crystal & space group & functional & result \\
\hline
Ti2NbZn3 & P4/mmm & DFT (r2SCAN) & ρ_ab (phonon-limited, 300 K) 21.53 μΩ·cm; e-ph resistivity at 300 K (I ∥ c) 42.86 μΩ·cm; e-ph coupling constant 0.449; electron mean free path at 300 K 5.345 nm \\
InAlPAs & Pmc2_1 & B3PW91 & theoretical smallest valence-to-conduction band gap at the same k-point 2.256 eV \\